HSE06 ΔSCF on r2SCAN+rVV10 geometries run on clean β-Si₃N₄(0001) surface, N atom (in C6H14NSi; bonded to 2 C and Si) of reacted SiH3(NiPr2) (split into C6H14NSi (on N and Si), H (on Si) and 2 × H (on N)), coverage 0.67 × 10¹⁴ cm⁻² (remark: not checked against measurements; the surface is metastable, as it has a lower form; other products may be lower) finished: core-level N 1s binding-energy shift (relative to N bonded to 2 C and Si in gaseous SiH3(NiPr2)) = -0.21 eV
r2SCAN ΔSCF on r2SCAN+rVV10 geometries run on hydroxylated monoclinic ZrO2(-111), with 4.5 bridging OH per nm², N atom (bonded to 2 C and Hf; one of 2 alike) of intact adsorbed Hf(NEtMe)4, coverage 0.75 per nm² (remark: not checked against measurements; at best metastable, as a reacted form is lower; a bond of the surface opens) finished: core-level N 1s binding-energy shift (relative to N bonded to 2 C and Hf in gaseous Hf(NEtMe)4) = -0.95 eV, initial-state part of the N 1s shift (relative to N bonded to 2 C and Hf in gaseous Hf(NEtMe)4) = -0.06 eV, final-state (screening) part of the N 1s shift (relative to N bonded to 2 C and Hf in gaseous Hf(NEtMe)4) = -0.89 eV
HSE06 ΔSCF on r2SCAN+rVV10 geometries run on a-Al₂O₃ (7.2 OH/nm²), N atom (in C12H33N4Zr; bonded to 2 C and Zr; one of 3 alike) of reacted Zr(NEtMe)4 (turned into C12H33N4Zr (with H from the slab, on O)), coverage 0.45 × 10¹⁴ cm⁻² (remark: not checked against measurements; one small patch, and a learned potential made the glass; the surface is metastable, as it has a lower form; other products may be lower) finished: core-level N 1s binding-energy shift (relative to N bonded to 2 C and Zr in gaseous Zr(NEtMe)4) = 0.23 eV
r2SCAN ΔSCF on HSE06 geometries run on GaN/Si₃N₄ heterostructure formed on the polar surfaces of GaN, N atom (bonded to 3 Si at 1.79 to 1.82 Å; 2.3 Å from the defect's centre; 4.8 Å into the amorphous Si3N4 from the interface at the Ga face (0001) of GaN) at an N vacancy (charge +1; 3.7 Å into the amorphous Si3N4 from the interface at the Ga face (0001) of GaN) in a stack (remark: atoms' shifts narrowly missed their lab check; one small model of the interface; includes a wider rearrangement of the stack; a lower structure may be missing; includes this model's interface dipole) finished: core-level N 1s binding-energy shift (relative to the mean line inside the GaN without the defect) = 0.71 eV
PBEsol ΔSCF on HSE06 geometries run on Al₀.₂₅Ga₀.₇₅N coherently grown on (0001)-oriented GaN, N atom (bonded to 4 Ga at 1.86 to 2.01 Å; 3.2 Å from the defect's centre; 4.2 Å into the GaN from the interface at the Ga face (0001) of GaN) at an N vacancy (charge +3; 4.2 Å into the GaN from the interface at the Ga face (0001) of GaN) in a stack (remark: atoms' shifts narrowly missed their lab check; one small model of the interface; the alloy is an ordered stand-in) finished: core-level N 1s binding-energy shift (relative to the mean line inside the GaN without the defect) = 1.15 eV, initial-state part of the N 1s shift (relative to the mean line inside the GaN without the defect) = 1.28 eV, final-state (screening) part of the N 1s shift (relative to the mean line inside the GaN without the defect) = -0.13 eV
PBEsol ΔSCF on r2SCAN+rVV10 geometries run on clean Mo(110) surface, N atom (bonded to 2 C and Si, and to Mo of the surface) of intact adsorbed SiH3(NEt2), coverage 0.89 × 10¹⁴ cm⁻² (remark: not checked against measurements; at best metastable, as a reacted form is lower) finished: core-level N 1s binding-energy shift (relative to N bonded to 2 C and Si in gaseous SiH3(NEt2), after adding the adsorbate-free surface's work function) = -0.56 eV
r2SCAN ΔSCF on HSE06 geometries run on SiO₂/4H-SiC(11-20) structure after nitridation, N atom (bonded to 3 Si at 1.75 to 1.77 Å; 5.9 Å from the defect's centre; 0.9 Å into the 4H-SiC from the interface) at interstitial H (charge -1; 3.5 Å into the amorphous SiO2 from the interface) in a stack (remark: atoms' shifts narrowly missed their lab check; one small model of the interface) finished: core-level N 1s binding-energy shift (relative to the same atom without the defect) = -0.33 eV
HSE06 ΔSCF on r2SCAN geometries run on wurtzite aluminum nitride (P6₃mc), substitutional K impurity at the Al site (K_Al), charge -2, atom: N with 3 Al at 1.79 to 1.80 Å and 1 K at 2.37 Å, 2.4 Å from the defect (remark: such values missed their lab check) finished: core-level N 1s binding-energy shift (relative to the perfect crystal) = -2.45 eV
r2SCAN ΔSCF on r2SCAN+rVV10 geometries run on a-HfO₂ (6.7 OH/nm²), N atom (in C6H18N3Zr; bonded to 2 C and Zr; one of 3 alike) of the adsorbed product of the step O-H* + Zr(NMe2)4 → O-Zr(NMe2)3* + HNMe2, coverage 0.84 × 10¹⁴ cm⁻² (remark: not checked against measurements; one small patch, and a learned potential made the glass; the product may have lower forms) finished: core-level N 1s binding-energy shift (relative to N bonded to 2 C and Zr in gaseous Zr(NMe2)4) = -1.01 eV, initial-state part of the N 1s shift (relative to N bonded to 2 C and Zr in gaseous Zr(NMe2)4) = -0.07 eV, final-state (screening) part of the N 1s shift (relative to N bonded to 2 C and Zr in gaseous Zr(NMe2)4) = -0.94 eV
HSE06 ΔSCF on r2SCAN+rVV10 geometries run on (101)-oriented α-cristobalite SiO₂ with surface concentrations of 2.4 × 10¹⁴ OSi(CH3)3/cm² and 2.4 × 10¹⁴ OH/cm², N atom (in a molecule with no bond to the surface; bonded to 2 H and N; accepting an H bond from O) of intact adsorbed N2H4, coverage 0.61 × 10¹⁴ cm⁻² (remark: not checked against measurements; one of several forms of this termination) finished: core-level N 1s binding-energy shift (relative to N bonded to 2 H and N in gaseous N2H4) = -0.98 eV
PBEsol ΔSCF on r2SCAN geometries run on hexagonal gallium nitride, F–Sc complex (F_N–Sc_Ga), charge +2, atom: N with 3 Ga at 1.94 to 1.96 Å and 1 Sc at 2.05 Å, 2.0 Å from the defect (remark: such values missed their lab check) finished: core-level N 1s binding-energy shift (relative to the perfect crystal) = 0.42 eV
RPBE ΔSCF on r2SCAN+rVV10 geometries run on clean W(110) surface, N atom (in C2H6N; bonded to 2 C, and to 2 W of the surface; one of 2 alike) of the adsorbed product of the step Ti(NMe2)3* → Ti(NMe2)2* + NMe2* (earlier: Ti(NMe2)4 dissociates at its bond to NMe2), coverage 0.88 × 10¹⁴ cm⁻² (remark: not checked against measurements; the product may have lower forms) finished: core-level N 1s binding-energy shift (relative to N bonded to 2 C and Ti in gaseous Ti(NMe2)4, after adding the adsorbate-free surface's work function) = 0.54 eV
PBEsol ΔSCF on r2SCAN+rVV10 geometries run on pristine MgO(100), N atom (bonded to H, C and Si, and to Mg of the surface; one of 2 alike) of intact adsorbed SiH2(NHtBu)2, coverage 0.71 × 10¹⁴ cm⁻² (remark: not checked against measurements) finished: core-level N 1s binding-energy shift (relative to N bonded to H, C and Si in gaseous SiH2(NHtBu)2) = -0.91 eV
RPBE ΔSCF on r2SCAN+rVV10 geometries run on clean Co(0001) surface, N atom (bonded to 3 F, and to Co of the surface) of intact adsorbed NF3, coverage 1.19 × 10¹⁴ cm⁻² (remark: not checked against measurements; at best metastable, as a reacted form is lower) finished: core-level N 1s binding-energy shift (relative to N bonded to 3 F in gaseous NF3, after adding the adsorbate-free surface's work function) = -4.64 eV
HSE06 ΔSCF run on Si3N4 on Si(001), N atom (bonded to 1 H at 1.02 Å and 2 Si at 1.77 to 1.79 Å; bonded to the added H; 0.4 Å into the Si from the interface) at interstitial H (charge +1; 0.4 Å into the amorphous Si3N4 from the interface) in a stack (remark: atoms' shifts narrowly missed their lab check; one small model of the interface; a bond of the stack has broken; includes this model's interface dipole) finished: core-level N 1s binding-energy shift (relative to the mean line inside the amorphous Si3N4 without the defect) = 0.75 eV
r2SCAN ΔSCF on r2SCAN+rVV10 geometries run on bare a-InGaZnO₄ surface, N atom (bonded to 2 C and Hf, and to Zn of the surface) of intact adsorbed HfCp(NMe2)3, coverage 0.86 × 10¹⁴ cm⁻² (remark: not checked against measurements; one small patch, and a learned potential made the glass) finished: core-level N 1s binding-energy shift (relative to N bonded to 2 C and Hf in gaseous HfCp(NMe2)3, a mean over 3 such atoms) = 1.41 eV, initial-state part of the N 1s shift (relative to N bonded to 2 C and Hf in gaseous HfCp(NMe2)3, a mean over 3 such atoms) = 2.52 eV, final-state (screening) part of the N 1s shift (relative to N bonded to 2 C and Hf in gaseous HfCp(NMe2)3, a mean over 3 such atoms) = -1.11 eV
r2SCAN ΔSCF on r2SCAN+rVV10 geometries run on hydrogen-passivated Si₀.₅Ge₀.₅(100)-2×1 surface (one H on each dimer atom), N atom (in C6H18N3Ti; bonded to 2 C and Ti; one of 3 alike) of the adsorbed product of the step Si-H* + Ti(NMe2)4 → Si-Ti(NMe2)3* + HNMe2, coverage 0.82 × 10¹⁴ cm⁻² (remark: not checked against measurements; one random arrangement of the alloy; the product may have lower forms) finished: core-level N 1s binding-energy shift (relative to N bonded to 2 C and Ti in gaseous Ti(NMe2)4) = 0.05 eV, initial-state part of the N 1s shift (relative to N bonded to 2 C and Ti in gaseous Ti(NMe2)4) = 1.38 eV, final-state (screening) part of the N 1s shift (relative to N bonded to 2 C and Ti in gaseous Ti(NMe2)4) = -1.33 eV
HSE06 ΔSCF on r2SCAN+rVV10 geometries run on pristine Cu₂O(111), N atom (bonded to 2 C and Si) of intact adsorbed SiMe2(NMe2)2, coverage 0.81 × 10¹⁴ cm⁻² (remark: not checked against measurements; another termination may be more stable; the surface is metastable, as it has a lower form) finished: core-level N 1s binding-energy shift (relative to N bonded to 2 C and Si in gaseous SiMe2(NMe2)2) = 0.39 eV
r2SCAN ΔSCF on r2SCAN+rVV10 geometries run on clean Ir(111) surface, N atom (bonded to 2 C and Ta; N-C 1.45 Å, N-Ta 2.08 Å) of intact adsorbed Ta(NMe2)5, coverage 0.98 × 10¹⁴ cm⁻² (remark: not checked against measurements; partly dissociated, with a bond stretched by over 18%; the hole is probably overscreened in this small cell; a charge-transfer final state, so the main line may lie higher) finished: core-level N 1s binding-energy shift (relative to N bonded to 2 C and Ta in gaseous Ta(NMe2)5, a mean over 5 such atoms, after adding the adsorbate-free surface's work function) = 0.29 eV, final-state (screening) part of the N 1s shift (relative to N bonded to 2 C and Ta in gaseous Ta(NMe2)5, a mean over 5 such atoms, after adding the adsorbate-free surface's work function) = -1.72 eV
HSE06 ΔSCF run on Si3N4 on the polar faces of Al0.25Ga0.75N, N atom (bonded to 2 Al at 1.76 to 1.83 Å and 1 Ga at 1.89 Å; 2.8 Å from the defect's centre; 1.2 Å into the Al0.25Ga0.75N from the interface at the N face (000-1) of Al0.25Ga0.75N) at an N vacancy (charge +3; 3.3 Å into the Al0.25Ga0.75N from the interface at the N face (000-1) of Al0.25Ga0.75N) in a stack (remark: atoms' shifts narrowly missed their lab check; one small model of the interface; not converged with the cell's size) finished: core-level N 1s binding-energy shift (relative to the mean line inside the Al0.25Ga0.75N without the defect) = -0.11 eV
PBEsol ΔSCF on r2SCAN+rVV10 geometries run on OH-covered 4H-SiC (0001) face (one OH per topmost silicon atom), N atom (in C6H18N3Ti; bonded to 2 C and Ti; one of 3 alike) of the adsorbed product of the step O-H* + Ti(NMe2)4 → O-Ti(NMe2)3* + HNMe2, coverage 1.02 × 10¹⁴ cm⁻² (remark: not checked against measurements; an idealized termination; the product may have lower forms) finished: core-level N 1s binding-energy shift (relative to N bonded to 2 C and Ti in gaseous Ti(NMe2)4) = -0.05 eV
PBEsol ΔSCF on r2SCAN+rVV10 geometries run on bare NiSi (010) substrate (Pnma axes, b < a, c), N atom (bonded to 2 C and Si) of intact adsorbed SiH2(NEt2)2, coverage 0.44 × 10¹⁴ cm⁻² (remark: not checked against measurements; the thin slab distorts; the surface is metastable, as it has a lower form) finished: core-level N 1s binding-energy shift (relative to N bonded to 2 C and Si in gaseous SiH2(NEt2)2, after adding the adsorbate-free surface's work function) = -0.15 eV
PBEsol ΔSCF on r2SCAN geometries run on h-BN (P63/mmc), Si on B's site next to a vacancy of B, at the measured lattice, charge -2, atom: N with 2 B at 1.42 to 1.59 Å and 1 Si at 1.64 Å, part of the defect (remark: such values missed their lab check) finished: core-level N 1s binding-energy shift (relative to the perfect crystal) = -2.63 eV
r2SCAN ΔSCF on r2SCAN+rVV10 geometries run on clean, distorted cubic TaN(100) surface, N atom (bonded to 2 C and Zr) of intact adsorbed Zr(NEtMe)4, coverage 0.65 × 10¹⁴ cm⁻² (remark: not checked against measurements; the thin slab distorts; the surface is metastable, as it has a lower form; the slab is probably too thin, so it may be 0.4 eV off; the hole is probably overscreened in this small cell; a charge-transfer final state, so the main line may lie higher) finished: core-level N 1s binding-energy shift (relative to N bonded to 2 C and Zr in gaseous Zr(NEtMe)4, after adding the adsorbate-free surface's work function) = -0.61 eV, final-state (screening) part of the N 1s shift (relative to N bonded to 2 C and Zr in gaseous Zr(NEtMe)4, after adding the adsorbate-free surface's work function) = -1.50 eV